DFT results

DFT (PBEsol) gives orthorhombic ZnSiN2 [Pna2_1] a longest distance from Zn to its first shell of neighbours of 2.046 Å. DFT (PBEsol) predicts that MgZnO2 [Cm] (-0.5% biaxial strain in the (010) plane) has a longest distance from Zn to its first shell of neighbours of 1.996 Å and a strain normal to the (010) plane of 0.545 %. r2SCAN meta-GGA predicts that Zn3Ag3Ge2 [Pmm2] (+1.6% (001) biaxial strain) has a longest distance from Zn to its first shell of neighbours of 2.982 Å and a strain normal to the (001) plane of -2.250 %. DFT (PBE) gives PdZnO2 [Pmna] (+2% (010) biaxial strain) a longest distance from Zn to its first shell of neighbours of 2.054 Å and a strain normal to the (010) plane of -3.178 %.